First-principles data

rev-vdW-DF2 gives atomic Al adsorbed on Al/Cu-terminated θ-CuAl2(101) a shortest bond from adsorbate Al to surface Cu of 2.53 Å and a shortest bond from adsorbate Al to surface Al of 2.70 Å.